Relaxed structures from a DFT study of interstitial B at the coincidence interface of C54 TiSi2(001) with N-terminated wurtzite AlN(000-1)

They can include metastable forms and reference structures, such as a clean host or a free molecule. Learned potentials proposed many of the starting structures, and made any amorphous part.

A periodic cell (Al36BN36Si54Ti27), relaxed in r2SCAN with the first 30 atoms held:
154
Lattice="9.5153 0 0 4.7153 8.2648 0 1.3035 1.5472 25.1302" pbc="T T T"
N 5.257 5.02 20.749
N 11.582 5.033 20.733
N 3.676 2.253 20.753
N 8.428 5.037 20.828
N 9.986 7.765 20.846
N 6.824 7.767 20.883
N 6.841 2.275 20.965
N 10.032 2.282 20.958
N 13.161 7.754 20.977
Al 5.184 3.232 21.401
Al 11.701 3.245 21.384
Al 13.188 5.826 21.388
Al 6.824 5.908 21.403
Al 10.04 5.924 21.361
Al 8.422 8.72 21.412
Al 8.44 3.239 21.493
Al 11.546 8.679 21.51
Al 14.779 8.69 21.547
Si 3.765 4.089 23.588
Si 6.241 5.48 23.874
Si 10.752 5.456 23.879
Si 8.463 9.466 23.87
Ti 6.246 2.646 23.952
Ti 10.914 2.659 24.007
Si 8.569 3.918 23.984
Ti 8.534 6.824 24.014
Ti 13.298 6.858 23.999
Si 6.066 8.249 24.015
Si 11.073 8.272 23.987
Si 13.356 9.537 24.123
Ti 10.835 3.182 0.838
Si 1.388 0.451 0.948
Si 3.636 1.793 0.883
Ti 6.067 3.192 0.944
Si 3.727 4.581 0.936
Ti 8.418 7.314 0.934
Si 6.091 0.444 0.986
Si 8.439 1.79 0.997
Si 8.486 4.58 0.957
Si 6.007 5.93 0.977
Si 10.784 5.919 0.982
Ti 13.191 7.313 1.084
Si 3.735 0.468 3.061
Si 8.485 0.466 3.136
Si 1.276 1.81 3.061
Si 6.038 1.798 3.088
Ti 3.693 3.174 3.063
Ti 8.439 3.197 3.107
Si 10.856 4.543 3.059
Si 6.094 4.579 3.101
Si 3.649 5.884 3.128
Si 8.396 5.935 3.089
Ti 6.039 7.327 3.099
Ti 10.81 7.31 3.097
Ti 2.512 1.129 5.213
Ti 7.258 1.141 5.222
Si 4.916 2.535 5.198
Si 9.675 2.5 5.223
Si 2.456 3.841 5.191
Si 7.216 3.873 5.234
Ti 4.865 5.245 5.241
Ti 9.627 5.234 5.202
Si 7.267 6.641 5.221
Si 12.023 6.648 5.205
Si 4.826 8 5.234
Si 9.573 7.987 5.185
Ti 4.823 1.116 7.288
Ti 12.057 5.253 7.3
Si 9.622 6.639 7.31
Si 7.177 7.967 7.346
Si 11.977 7.996 7.321
Ti 9.64 1.105 7.383
Si 2.546 2.545 7.369
Si 7.252 2.517 7.368
Si 4.815 3.825 7.375
Si 9.628 3.858 7.36
Ti 7.236 5.272 7.38
Si 4.897 6.679 7.36
Si 10.842 5.874 9.315
Si 10.742 8.771 9.308
Si 3.516 1.566 9.487
Si 8.325 1.779 9.465
Si 8.552 4.599 9.462
Si 3.848 4.81 9.511
Ti 8.412 7.265 9.535
Ti 13.175 7.376 9.548
Ti 10.761 3.076 9.57
Ti 6.111 3.314 9.563
Si 6.042 6.054 9.56
Si 6.035 8.588 9.572
B 3.704 3.177 10.697
Ti 8.433 3.186 11.547
Ti 11.686 8.822 11.538
Si 9.58 0.83 11.577
Si 7.314 5.558 11.566
Ti 9.914 5.811 11.555
Si 12.529 6.11 11.712
Si 9.08 8.529 11.693
Si 5.326 2.569 11.817
Si 11.602 3.745 11.822
N 6.803 5.92 13.358
N 5.275 8.718 13.368
N 8.43 8.675 13.439
N 5.258 3.131 13.53
N 2.119 3.221 13.549
N 3.657 5.971 13.455
N 8.445 3.171 13.614
N 11.642 8.696 13.645
N 9.989 5.93 13.67
Al 6.83 7.757 13.921
Al 10.026 2.267 14.047
Al 5.236 5.014 13.961
Al 8.416 4.999 14.04
Al 13.22 7.805 14.047
Al 3.663 2.231 14.068
Al 6.904 2.235 14.116
Al 11.579 5.071 14.12
Al 10.062 7.761 14.063
N 3.677 2.246 15.948
N 10.041 2.246 15.946
N 5.251 5.014 15.88
N 6.822 7.769 15.858
N 13.213 7.776 15.948
N 6.859 2.265 15.998
N 8.396 5.014 15.959
N 11.618 5.022 15.994
N 10.004 7.792 15.971
Al 2.092 3.173 16.503
Al 5.275 3.179 16.486
Al 8.443 3.18 16.511
Al 6.831 5.945 16.471
Al 9.988 5.948 16.464
Al 3.691 5.954 16.496
Al 5.261 8.689 16.524
Al 8.404 8.669 16.487
Al 11.602 8.692 16.511
N 5.278 3.18 18.377
N 8.447 3.175 18.432
N 11.599 3.174 18.386
N 9.999 5.947 18.364
N 6.836 5.955 18.366
N 13.195 5.96 18.381
N 8.399 8.677 18.38
N 11.602 8.694 18.437
N 14.759 8.697 18.438
Al 3.682 2.255 18.894
Al 5.261 5.023 18.897
Al 8.426 5.028 18.925
Al 11.593 5.029 18.867
Al 9.997 7.77 18.938
Al 6.856 2.267 18.994
Al 10.033 2.267 19.012
Al 6.827 7.771 18.982
Al 13.179 7.771 19.019

A periodic cell (Al36BN36Si54Ti27), relaxed in r2SCAN with the first 30 atoms held:
154
Lattice="9.5153 0 0 4.7153 8.2648 0 1.3035 1.5472 25.1302" pbc="T T T"
N 5.257 5.02 20.749
N 11.582 5.033 20.733
N 3.676 2.253 20.753
N 8.428 5.037 20.828
N 9.986 7.765 20.846
N 6.824 7.767 20.883
N 6.841 2.275 20.965
N 10.032 2.282 20.958
N 13.161 7.754 20.977
Al 5.184 3.232 21.401
Al 11.701 3.245 21.384
Al 13.188 5.826 21.388
Al 6.824 5.908 21.403
Al 10.04 5.924 21.361
Al 8.422 8.72 21.412
Al 8.44 3.239 21.493
Al 11.546 8.679 21.51
Al 14.779 8.69 21.547
Si 3.765 4.089 23.588
Si 6.241 5.48 23.874
Si 10.752 5.456 23.879
Si 8.463 9.466 23.87
Ti 6.246 2.646 23.952
Ti 10.914 2.659 24.007
Si 8.569 3.918 23.984
Ti 8.534 6.824 24.014
Ti 13.298 6.858 23.999
Si 6.066 8.249 24.015
Si 11.073 8.272 23.987
Si 13.356 9.537 24.123
Ti 10.895 3.287 0.836
Si 1.447 0.558 0.937
Si 3.697 1.898 0.889
Ti 6.134 3.304 0.941
Si 3.788 4.689 0.933
Si 8.55 4.693 0.948
Ti 8.48 7.424 0.931
Si 6.149 0.554 0.981
Si 8.503 1.903 0.992
Si 6.069 6.043 0.975
Si 10.842 6.03 0.992
Ti 13.254 7.426 1.081
Si 3.839 0.601 3.054
Si 8.588 0.6 3.124
Si 1.374 1.942 3.057
Si 6.133 1.935 3.085
Ti 3.783 3.31 3.063
Ti 8.536 3.331 3.095
Si 6.193 4.712 3.089
Si 10.951 4.675 3.066
Si 3.742 6.02 3.132
Si 8.495 6.068 3.098
Ti 10.909 7.447 3.105
Ti 6.139 7.458 3.094
Ti 2.654 1.339 5.198
Ti 7.402 1.348 5.206
Si 9.82 2.725 5.203
Si 5.052 2.758 5.181
Si 2.605 4.073 5.219
Si 7.369 4.094 5.221
Ti 5.018 5.471 5.224
Ti 9.769 5.463 5.218
Si 12.163 6.843 5.217
Si 7.422 6.868 5.223
Si 4.967 8.198 5.219
Si 9.708 8.198 5.201
Ti 9.828 1.326 7.333
Ti 5.005 1.397 7.268
Si 2.692 2.74 7.344
Si 7.433 2.748 7.331
Si 5.076 6.894 7.349
Si 12.161 8.226 7.299
Si 5.016 4.103 7.355
Si 9.8 4.105 7.363
Ti 7.404 5.494 7.374
Ti 12.191 5.498 7.365
Si 9.769 6.889 7.364
Si 7.37 8.251 7.39
Si 6.207 0.775 9.251
Si 8.652 2.061 9.38
Si 4.004 2.428 9.438
Si 10.985 6.377 9.447
Ti 11.094 3.594 9.513
Si 8.706 4.808 9.464
Si 6.19 6.241 9.535
Ti 13.378 7.604 9.513
Ti 6.33 3.551 9.559
Si 3.969 4.937 9.571
Ti 8.586 7.551 9.604
Si 6.137 8.773 9.552
B 2.728 1.524 10.723
Ti 11.488 8.408 11.486
Ti 8.453 3.16 11.575
Si 7.308 5.52 11.558
Ti 9.903 5.62 11.567
Si 12.509 5.954 11.588
Si 5.604 2.515 11.721
Si 14.157 8.981 11.695
Si 11.032 2.726 11.84
Si 8.857 8.79 11.803
N 3.597 5.763 13.379
N 6.766 5.836 13.353
N 5.143 8.54 13.446
N 5.221 3.029 13.458
N 8.388 8.583 13.534
N 2.008 2.999 13.55
N 9.947 5.802 13.624
N 11.534 8.508 13.63
N 8.36 3.062 13.665
Al 5.206 4.892 13.924
Al 8.358 4.891 14.041
Al 11.53 4.881 14.043
Al 13.103 7.599 14.039
Al 6.753 7.656 13.958
Al 6.832 2.076 14.076
Al 9.894 2.107 14.121
Al 3.634 2.152 14.077
Al 9.98 7.617 14.115
N 5.217 4.924 15.859
N 11.571 4.907 15.943
N 6.773 7.686 15.88
N 13.147 7.657 15.944
N 9.975 2.141 15.995
N 3.643 2.176 15.954
N 6.802 2.153 15.978
N 8.355 4.93 15.96
N 9.949 7.681 15.998
Al 2.043 3.079 16.505
Al 5.244 3.098 16.484
Al 8.38 3.092 16.506
Al 3.642 5.841 16.482
Al 9.956 5.842 16.472
Al 6.791 5.863 16.472
Al 5.197 8.582 16.534
Al 8.36 8.594 16.493
Al 11.554 8.593 16.515
N 5.259 3.133 18.376
N 8.413 3.125 18.431
N 11.572 3.122 18.387
N 6.814 5.906 18.366
N 9.981 5.886 18.366
N 13.168 5.896 18.37
N 8.374 8.632 18.384
N 11.577 8.641 18.438
N 14.725 8.636 18.445
Al 3.662 2.213 18.894
Al 5.241 4.977 18.897
Al 8.403 4.98 18.926
Al 11.572 4.976 18.874
Al 9.974 7.722 18.936
Al 6.833 2.219 18.999
Al 10.005 2.218 19.007
Al 6.804 7.727 18.983
Al 13.151 7.716 19.018

A periodic cell (Al36N36Si54Ti27), relaxed in r2SCAN with the first 30 atoms held:
153
Lattice="9.5153 0 0 4.7153 8.2648 0 1.3035 1.5472 25.1302" pbc="T T T"
N 5.257 5.02 20.749
N 11.582 5.033 20.733
N 3.676 2.253 20.753
N 8.428 5.037 20.828
N 9.986 7.765 20.846
N 6.824 7.767 20.883
N 6.841 2.275 20.965
N 10.032 2.282 20.958
N 13.161 7.754 20.977
Al 5.184 3.232 21.401
Al 11.701 3.245 21.384
Al 13.188 5.826 21.388
Al 6.824 5.908 21.403
Al 10.04 5.924 21.361
Al 8.422 8.72 21.412
Al 8.44 3.239 21.493
Al 11.546 8.679 21.51
Al 14.779 8.69 21.547
Si 3.765 4.089 23.588
Si 6.241 5.48 23.874
Si 10.752 5.456 23.879
Si 8.463 9.466 23.87
Ti 6.246 2.646 23.952
Ti 10.914 2.659 24.007
Si 8.569 3.918 23.984
Ti 8.534 6.824 24.014
Ti 13.298 6.858 23.999
Si 6.066 8.249 24.015
Si 11.073 8.272 23.987
Si 13.356 9.537 24.123
Ti 10.875 3.255 0.843
Si 1.43 0.526 0.946
Si 3.68 1.867 0.895
Ti 6.114 3.27 0.947
Si 3.77 4.656 0.94
Ti 8.461 7.393 0.937
Si 6.135 0.521 0.99
Si 8.48 1.867 0.999
Si 8.53 4.66 0.956
Si 6.049 6.01 0.982
Si 10.824 5.998 0.994
Ti 13.234 7.391 1.087
Si 3.805 0.562 3.073
Si 8.558 0.556 3.138
Si 1.344 1.903 3.071
Si 6.096 1.896 3.097
Ti 3.755 3.268 3.077
Ti 8.505 3.29 3.109
Si 10.926 4.634 3.072
Si 6.16 4.675 3.101
Si 3.713 5.977 3.141
Si 8.458 6.032 3.1
Ti 6.107 7.421 3.106
Ti 10.876 7.405 3.118
Ti 2.606 1.279 5.226
Ti 7.359 1.291 5.22
Si 5.012 2.688 5.213
Si 9.769 2.654 5.228
Si 2.556 3.996 5.233
Si 7.317 4.027 5.235
Ti 4.97 5.396 5.248
Ti 9.721 5.402 5.209
Si 7.371 6.805 5.237
Si 12.124 6.779 5.226
Si 4.926 8.142 5.245
Si 9.67 8.15 5.226
Ti 4.918 1.325 7.33
Si 9.724 4.05 7.347
Si 9.718 6.807 7.35
Si 12.105 8.166 7.303
Ti 9.772 1.266 7.391
Si 2.658 2.706 7.366
Si 7.368 2.684 7.36
Si 4.93 3.993 7.403
Ti 7.344 5.427 7.385
Ti 12.142 5.423 7.374
Si 5.023 6.819 7.361
Si 7.315 8.161 7.399
Si 6.168 0.712 9.27
Si 8.505 1.964 9.448
Si 10.946 6.289 9.414
Ti 11.001 3.542 9.467
Si 8.646 4.749 9.472
Si 6.133 6.2 9.538
Ti 13.345 7.549 9.479
Ti 6.268 3.477 9.579
Si 3.907 4.846 9.603
Ti 8.559 7.461 9.579
Si 6.186 8.741 9.643
Si 3.733 2.174 9.868
Ti 11.673 8.572 11.479
Ti 8.441 3.208 11.594
Si 7.295 5.545 11.551
Ti 9.884 5.63 11.569
Si 12.515 5.998 11.589
Si 9.621 0.802 11.682
Si 5.52 2.5 11.737
Si 9.003 8.688 11.705
Si 10.99 2.986 11.81
N 6.774 5.865 13.349
N 3.62 5.81 13.374
N 5.205 8.591 13.441
N 8.408 8.619 13.437
N 2.037 3.045 13.514
N 5.22 3.046 13.457
N 9.957 5.845 13.626
N 11.598 8.562 13.628
N 8.358 3.1 13.675
Al 5.216 4.919 13.918
Al 6.795 7.687 13.936
Al 3.64 2.166 14.044
Al 8.369 4.929 14.041
Al 11.548 4.932 14.031
Al 13.157 7.647 14.028
Al 6.844 2.115 14.09
Al 9.917 2.157 14.094
Al 10.023 7.666 14.07
N 3.649 2.192 15.929
N 5.23 4.943 15.852
N 11.587 4.934 15.932
N 6.801 7.71 15.863
N 13.175 7.683 15.936
N 6.812 2.18 15.984
N 9.993 2.172 15.975
N 8.368 4.958 15.958
N 9.968 7.716 15.966
Al 2.057 3.105 16.494
Al 5.248 3.117 16.478
Al 8.395 3.118 16.498
Al 3.658 5.866 16.474
Al 6.804 5.887 16.465
Al 9.97 5.873 16.453
Al 5.223 8.611 16.52
Al 8.38 8.616 16.486
Al 11.573 8.616 16.503
N 5.262 3.146 18.371
N 8.423 3.139 18.426
N 11.582 3.136 18.379
N 6.819 5.92 18.362
N 9.99 5.905 18.355
N 13.176 5.911 18.365
N 8.385 8.645 18.378
N 11.586 8.653 18.431
N 14.738 8.652 18.436
Al 3.668 2.225 18.894
Al 5.247 4.989 18.895
Al 8.411 4.994 18.92
Al 11.579 4.99 18.869
Al 9.984 7.735 18.935
Al 6.84 2.231 18.991
Al 10.013 2.232 19.002
Al 6.812 7.739 18.979
Al 13.162 7.729 19.012

A periodic cell (Al36BN36Si54Ti27), relaxed in r2SCAN with the first 30 atoms held:
154
Lattice="9.5153 0 0 4.7153 8.2648 0 1.3035 1.5472 25.1302" pbc="T T T"
N 5.257 5.02 20.749
N 11.582 5.033 20.733
N 3.676 2.253 20.753
N 8.428 5.037 20.828
N 9.986 7.765 20.846
N 6.824 7.767 20.883
N 6.841 2.275 20.965
N 10.032 2.282 20.958
N 13.161 7.754 20.977
Al 5.184 3.232 21.401
Al 11.701 3.245 21.384
Al 13.188 5.826 21.388
Al 6.824 5.908 21.403
Al 10.04 5.924 21.361
Al 8.422 8.72 21.412
Al 8.44 3.239 21.493
Al 11.546 8.679 21.51
Al 14.779 8.69 21.547
Si 3.765 4.089 23.588
Si 6.241 5.48 23.874
Si 10.752 5.456 23.879
Si 8.463 9.466 23.87
Ti 6.246 2.646 23.952
Ti 10.914 2.659 24.007
Si 8.569 3.918 23.984
Ti 8.534 6.824 24.014
Ti 13.298 6.858 23.999
Si 6.066 8.249 24.015
Si 11.073 8.272 23.987
Si 13.356 9.537 24.123
Ti 10.773 3.077 0.838
Si 1.33 0.343 0.948
Si 3.578 1.683 0.875
Ti 6 3.076 0.945
Si 3.665 4.473 0.938
Ti 8.354 7.2 0.931
Si 6.032 0.326 0.994
Si 8.378 1.674 0.991
Si 8.419 4.467 0.955
Si 5.944 5.814 0.97
Si 10.724 5.813 0.975
Ti 13.13 7.2 1.083
Si 3.646 0.329 3.065
Si 8.384 0.329 3.148
Si 1.178 1.678 3.05
Si 5.943 1.659 3.094
Ti 3.603 3.034 3.06
Ti 8.342 3.062 3.097
Si 5.995 4.44 3.098
Si 10.763 4.41 3.056
Si 3.542 5.747 3.118
Si 8.295 5.798 3.078
Ti 5.939 7.194 3.094
Ti 10.71 7.171 3.105
Ti 2.357 0.899 5.195
Ti 7.117 0.907 5.24
Si 4.767 2.297 5.226
Si 9.52 2.274 5.212
Si 2.321 3.615 5.172
Si 7.071 3.641 5.215
Ti 4.723 5.029 5.227
Ti 9.484 5.025 5.186
Si 7.128 6.44 5.205
Si 11.888 6.433 5.22
Si 4.67 7.768 5.24
Si 9.43 7.789 5.2
Si 2.351 2.261 7.346
Si 9.447 3.624 7.319
Ti 7.045 5.049 7.323
Ti 11.876 4.966 7.281
Si 9.438 6.403 7.294
Si 7.002 7.747 7.341
Ti 4.692 0.868 7.361
Ti 9.473 0.879 7.376
Si 7.081 2.269 7.372
Si 4.666 3.623 7.355
Si 4.703 6.389 7.407
Si 11.829 7.743 7.378
Si 10.666 5.596 9.264
Si 8.211 4.302 9.361
Si 3.39 1.433 9.549
Si 8.172 1.563 9.466
Ti 5.765 2.77 9.51
Si 3.358 3.944 9.471
Si 5.937 5.857 9.538
Ti 8.216 7.028 9.514
Si 10.603 8.258 9.451
Si 5.888 8.394 9.548
Ti 10.548 2.829 9.561
Ti 12.999 7.088 9.619
B 4.677 4.813 10.737
Ti 10.127 6.246 11.512
Ti 6.969 0.773 11.573
Si 9.571 0.842 11.566
Ti 8.449 3.216 11.555
Si 9.071 8.655 11.57
Si 11.277 3.85 11.733
Si 7.44 5.645 11.678
Si 5.932 3.624 11.843
Si 12.809 5.836 11.815
N 6.932 6.087 13.438
N 5.309 8.803 13.362
N 8.485 8.878 13.359
N 2.144 3.333 13.467
N 5.381 3.369 13.538
N 3.712 6.055 13.559
N 11.675 8.846 13.611
N 8.55 3.29 13.655
N 10.087 6.112 13.659
Al 6.909 7.922 13.922
Al 3.753 2.421 13.966
Al 10.098 2.35 14.048
Al 10.086 7.932 14.039
Al 13.239 7.915 14.048
Al 6.982 2.387 14.12
Al 8.542 5.127 14.054
Al 5.338 5.203 14.07
Al 11.615 5.16 14.126
N 10.098 2.324 15.948
N 3.737 2.367 15.882
N 6.876 7.883 15.86
N 13.241 7.873 15.948
N 6.907 2.362 15.999
N 5.313 5.134 15.951
N 8.465 5.114 15.967
N 11.653 5.102 15.999
N 10.041 7.906 15.958
Al 2.144 3.252 16.495
Al 5.322 3.274 16.486
Al 8.501 3.268 16.502
Al 13.236 6.046 16.507
Al 6.902 6.052 16.486
Al 10.04 6.053 16.469
Al 5.301 8.772 16.526
Al 8.449 8.79 16.473
Al 11.637 8.79 16.517
N 5.302 3.23 18.377
N 8.478 3.227 18.427
N 11.631 3.222 18.38
N 6.873 6.013 18.378
N 10.03 6.007 18.366
N 13.216 6.016 18.39
N 8.425 8.74 18.369
N 11.625 8.749 18.441
N 14.782 8.745 18.439
Al 3.708 2.304 18.9
Al 5.287 5.073 18.892
Al 8.456 5.076 18.927
Al 11.616 5.075 18.867
Al 10.018 7.823 18.939
Al 6.882 2.316 18.994
Al 10.059 2.311 19.007
Al 6.853 7.822 18.983
Al 13.199 7.818 19.024

A periodic cell (Al36N36Si54Ti27), relaxed in r2SCAN with the first 30 atoms held:
153
Lattice="9.5153 0 0 4.7153 8.2648 0 1.3035 1.5472 25.1302" pbc="T T T"
N 5.257 5.02 20.749
N 11.582 5.033 20.733
N 3.676 2.253 20.753
N 8.428 5.037 20.828
N 9.986 7.765 20.846
N 6.824 7.767 20.883
N 6.841 2.275 20.965
N 10.032 2.282 20.958
N 13.161 7.754 20.977
Al 5.184 3.232 21.401
Al 11.701 3.245 21.384
Al 13.188 5.826 21.388
Al 6.824 5.908 21.403
Al 10.04 5.924 21.361
Al 8.422 8.72 21.412
Al 8.44 3.239 21.493
Al 11.546 8.679 21.51
Al 14.779 8.69 21.547
Si 3.765 4.089 23.588
Si 6.241 5.48 23.874
Si 10.752 5.456 23.879
Si 8.463 9.466 23.87
Ti 6.246 2.646 23.952
Ti 10.914 2.659 24.007
Si 8.569 3.918 23.984
Ti 8.534 6.824 24.014
Ti 13.298 6.858 23.999
Si 6.066 8.249 24.015
Si 11.073 8.272 23.987
Si 13.356 9.537 24.123
Ti 10.787 3.1 0.843
Si 3.593 1.708 0.883
Si 3.68 4.497 0.944
Ti 8.369 7.227 0.937
Si 1.345 0.366 0.954
Si 6.048 0.352 0.998
Si 8.393 1.698 0.998
Ti 6.018 3.101 0.952
Si 8.437 4.493 0.961
Si 5.958 5.838 0.978
Si 10.737 5.837 0.984
Ti 13.145 7.223 1.089
Si 3.666 0.361 3.076
Si 1.206 1.703 3.062
Si 5.963 1.69 3.101
Ti 3.625 3.064 3.075
Ti 8.366 3.092 3.11
Si 10.792 4.437 3.068
Si 6.018 4.469 3.113
Si 3.57 5.777 3.137
Si 8.318 5.829 3.091
Ti 5.964 7.221 3.106
Ti 10.737 7.201 3.119
Si 8.414 0.355 3.151
Ti 2.395 0.955 5.221
Ti 7.154 0.95 5.236
Si 9.562 2.322 5.224
Si 4.804 2.352 5.24
Si 2.351 3.666 5.202
Si 7.111 3.693 5.239
Ti 9.517 5.063 5.199
Si 7.157 6.48 5.231
Si 11.916 6.466 5.246
Si 9.459 7.835 5.21
Ti 4.759 5.072 5.256
Si 4.712 7.814 5.252
Si 9.497 3.667 7.343
Ti 11.953 5.017 7.339
Si 9.48 6.443 7.296
Ti 4.729 0.92 7.372
Ti 9.519 0.928 7.389
Si 7.144 2.307 7.364
Si 2.417 2.352 7.392
Si 4.699 3.634 7.372
Ti 7.088 5.089 7.378
Si 4.747 6.463 7.415
Si 7.038 7.8 7.353
Si 11.863 7.805 7.37
Si 10.696 5.629 9.277
Si 8.341 4.375 9.418
Si 10.615 8.295 9.433
Si 8.217 1.601 9.476
Ti 5.828 2.766 9.479
Ti 8.228 7.059 9.478
Si 3.424 1.499 9.58
Ti 10.595 2.88 9.576
Si 5.876 5.871 9.63
Ti 13.009 7.157 9.597
Si 5.931 8.415 9.553
Si 3.621 4.184 9.891
Ti 9.957 6.143 11.489
Ti 6.988 0.758 11.577
Si 9.591 0.826 11.558
Ti 8.461 3.162 11.573
Si 9.056 8.619 11.56
Si 11.368 3.865 11.735
Si 7.278 5.56 11.675
Si 12.632 5.95 11.727
Si 5.953 3.402 11.807
N 8.47 8.85 13.35
N 6.88 6.046 13.438
N 5.31 8.78 13.357
N 2.15 3.325 13.459
N 5.338 3.344 13.496
N 3.688 6.029 13.463
N 11.667 8.806 13.61
N 8.561 3.271 13.664
N 10.029 6.08 13.654
Al 6.897 7.887 13.914
Al 10.103 2.332 14.043
Al 3.737 2.392 13.96
Al 5.292 5.168 14.038
Al 10.07 7.899 14.025
Al 13.238 7.886 14.025
Al 6.979 2.362 14.08
Al 8.5 5.102 14.06
Al 11.588 5.154 14.097
N 3.726 2.347 15.874
N 10.096 2.305 15.942
N 5.286 5.111 15.925
N 13.236 7.847 15.928
N 6.869 7.86 15.852
N 10.03 7.886 15.947
N 6.894 2.345 15.971
N 8.443 5.094 15.97
N 11.641 5.092 15.976
Al 2.138 3.241 16.486
Al 8.489 3.248 16.488
Al 5.312 3.254 16.474
Al 6.879 6.031 16.477
Al 10.024 6.036 16.458
Al 13.221 6.027 16.502
Al 5.294 8.752 16.516
Al 8.44 8.77 16.467
Al 11.628 8.772 16.495
N 5.297 3.22 18.369
N 8.471 3.214 18.419
N 11.627 3.215 18.373
N 6.86 6.001 18.371
N 10.022 5.996 18.359
N 13.207 6.005 18.384
N 8.419 8.73 18.365
N 11.62 8.739 18.427
N 14.776 8.735 18.432
Al 3.703 2.296 18.896
Al 5.279 5.063 18.891
Al 8.447 5.065 18.92
Al 11.608 5.067 18.866
Al 10.013 7.814 18.934
Al 6.877 2.306 18.988
Al 10.053 2.303 19.001
Al 6.847 7.812 18.979
Al 13.193 7.81 19.019

A periodic cell (Al36BN36Si54Ti27), relaxed in r2SCAN with the first 30 atoms held:
154
Lattice="9.5153 0 0 4.7153 8.2648 0 1.3035 1.5472 25.1302" pbc="T T T"
N 5.257 5.02 20.749
N 11.582 5.033 20.733
N 3.676 2.253 20.753
N 8.428 5.037 20.828
N 9.986 7.765 20.846
N 6.824 7.767 20.883
N 6.841 2.275 20.965
N 10.032 2.282 20.958
N 13.161 7.754 20.977
Al 5.184 3.232 21.401
Al 11.701 3.245 21.384
Al 13.188 5.826 21.388
Al 6.824 5.908 21.403
Al 10.04 5.924 21.361
Al 8.422 8.72 21.412
Al 8.44 3.239 21.493
Al 11.546 8.679 21.51
Al 14.779 8.69 21.547
Si 3.765 4.089 23.588
Si 6.241 5.48 23.874
Si 10.752 5.456 23.879
Si 8.463 9.466 23.87
Ti 6.246 2.646 23.952
Ti 10.914 2.659 24.007
Si 8.569 3.918 23.984
Ti 8.534 6.824 24.014
Ti 13.298 6.858 23.999
Si 6.066 8.249 24.015
Si 11.073 8.272 23.987
Si 13.356 9.537 24.123
Ti 10.813 3.155 0.838
Si 1.369 0.423 0.95
Si 3.617 1.767 0.876
Ti 6.047 3.162 0.944
Si 3.706 4.552 0.936
Ti 8.398 7.285 0.931
Si 6.072 0.414 0.987
Si 8.419 1.759 0.996
Si 8.464 4.55 0.957
Si 5.988 5.9 0.976
Si 10.765 5.893 0.978
Ti 13.172 7.284 1.085
Si 3.695 0.433 3.057
Si 8.451 0.431 3.143
Si 1.236 1.777 3.058
Si 5.999 1.764 3.085
Ti 3.655 3.139 3.06
Ti 8.401 3.164 3.107
Si 6.056 4.542 3.101
Si 10.821 4.51 3.056
Si 3.608 5.849 3.126
Si 8.356 5.904 3.083
Ti 5.997 7.293 3.099
Ti 10.773 7.274 3.098
Ti 2.457 1.073 5.206
Ti 7.201 1.077 5.22
Si 9.617 2.436 5.227
Si 4.861 2.48 5.204
Si 2.4 3.79 5.19
Si 7.161 3.815 5.234
Ti 4.814 5.197 5.236
Ti 9.573 5.176 5.188
Si 7.21 6.584 5.219
Si 11.972 6.581 5.217
Si 4.768 7.938 5.246
Si 9.517 7.937 5.171
Ti 4.766 1.038 7.286
Si 4.725 3.759 7.349
Si 9.557 3.804 7.349
Ti 11.992 5.176 7.332
Si 9.553 6.571 7.276
Si 7.098 7.92 7.327
Si 11.918 7.933 7.318
Ti 9.581 1.051 7.4
Si 7.198 2.44 7.359
Si 2.487 2.496 7.368
Ti 7.151 5.21 7.387
Si 4.806 6.601 7.395
Si 10.741 5.803 9.305
Ti 8.302 7.174 9.44
Si 10.639 8.607 9.356
Si 3.496 1.639 9.548
Si 8.28 1.741 9.474
Ti 5.984 3.211 9.47
Si 8.468 4.533 9.463
Ti 10.671 3.015 9.558
Si 5.922 5.999 9.587
Ti 13.045 7.322 9.571
Si 6.008 8.521 9.59
Si 3.699 4.581 9.715
B 5.067 1.713 10.848
Ti 9.831 5.896 11.534
Ti 6.954 0.72 11.59
Si 9.589 0.813 11.574
Ti 8.488 3.175 11.594
Si 7.208 5.469 11.625
Si 11.429 3.796 11.739
Si 12.531 6 11.707
Si 8.988 8.387 11.699
Si 5.971 3.096 11.939
N 6.815 5.949 13.401
N 3.652 5.981 13.448
N 5.291 8.721 13.37
N 8.444 8.721 13.424
N 2.17 3.247 13.462
N 5.32 3.254 13.583
N 11.654 8.717 13.643
N 8.554 3.203 13.694
N 9.991 5.974 13.683
Al 6.852 7.789 13.937
Al 3.73 2.29 13.998
Al 5.239 5.09 14.037
Al 13.226 7.817 14.04
Al 6.99 2.265 14.118
Al 10.102 2.273 14.053
Al 8.449 5.024 14.073
Al 11.575 5.08 14.097
Al 10.074 7.791 14.064
N 3.711 2.279 15.903
N 5.263 5.058 15.929
N 6.847 7.793 15.865
N 13.229 7.794 15.944
N 6.892 2.283 16.001
N 10.092 2.254 15.953
N 8.412 5.04 15.984
N 11.631 5.035 15.98
N 10.023 7.82 15.972
Al 2.13 3.19 16.5
Al 5.303 3.2 16.476
Al 8.481 3.196 16.501
Al 3.692 5.977 16.51
Al 6.853 5.974 16.492
Al 10.007 5.972 16.462
Al 5.282 8.703 16.528
Al 8.427 8.706 16.477
Al 11.621 8.714 16.513
N 5.292 3.191 18.373
N 8.466 3.185 18.428
N 11.62 3.186 18.383
N 6.849 5.971 18.381
N 10.013 5.961 18.364
N 13.198 5.975 18.39
N 8.411 8.696 18.374
N 11.614 8.707 18.439
N 14.769 8.706 18.44
Al 3.698 2.268 18.897
Al 5.27 5.034 18.894
Al 8.439 5.038 18.923
Al 11.601 5.039 18.87
Al 10.007 7.783 18.935
Al 6.871 2.279 18.989
Al 10.048 2.277 19.008
Al 6.839 7.785 18.984
Al 13.187 7.782 19.023
